[DFT-r2SCAN] tetragonal SnCoMg (P4/nmm, tetragonal): log moment slope with log volume = 2.08, hydrostatic bulk modulus = 66.4 GPa